HSE06 on r2SCAN geometries predicts that a Zn atom (bonded to 4 O; 3.49 Å from the defect) at an O vacancy (charge 0; the missing O was bonded to 2 In, 1 Ga and 1 Zn; nearest metals Zn at 1.8 Å, Ga at 1.9 Å, In at 2.6 Å, In at 2.6 Å and Ga at 3.3 Å) in low-density amorphous InGaZnO$_{4}$ (4.75 g/cm³) (remark: such values missed their lab check; a learned potential made the glass) has a C_Q (e²qQ/h) of ⁶⁷Zn of 29.6 MHz.
LAK on r2SCAN geometries predicts that a Zn atom (bonded to 4 O; 3.50 Å from the defect) at an O vacancy holding two H (charge 0; as two H on metals; the missing O was bonded to 2 In and 1 Ga; nearest metals Ga at 1.8 Å, In at 2.1 Å, Zn at 3.0 Å, In at 3.2 Å and Zn at 3.4 Å) in amorphous In-Ga-Zn-O (In:Ga:Zn = 5:1:6) (remark: such values missed their lab check; a learned potential made the glass; includes a lasting rearrangement of the glass) has a C_Q (e²qQ/h) of ⁶⁷Zn of -20.1 MHz.
HSE06 on r2SCAN geometries predicts that a Zn atom (bonded to 5 O; to 4 O without the defect; 3.56 Å from the defect) at an O vacancy holding two H (charge 0; as two H on metals; the missing O was bonded to 1 In, 1 Ga and 2 Zn; nearest metals Zn at 1.9 Å, Ga at 1.9 Å, Zn at 2.2 Å, In at 2.8 Å and Ga at 3.4 Å) in amorphous In-Ga-Zn oxide (In:Ga:Zn = 3:1:2) (remark: such values missed their lab check; a learned potential made the glass; the sign means little, as η is near 1) has a C_Q (e²qQ/h) of ⁶⁷Zn of -17.4 MHz.
LAK on r2SCAN geometries gives a Zn atom (bonded to 3 O; to 4 O without the defect; 2.99 Å from the defect) at interstitial H (charge -1; as a hydroxyl; nearest metals Zn at 2.4 Å, Ga at 2.6 Å, Ga at 2.7 Å, Zn at 3.0 Å and Ga at 3.0 Å) in amorphous In-Ga-Zn-O (In:Ga:Zn = 1:1:2) (remark: such values missed their lab check; a learned potential made the glass; metals trap two of the electrons, and in HSE06 such forms are almost never as stable as charge +1) a C_Q (e²qQ/h) of ⁶⁷Zn of -12.7 MHz.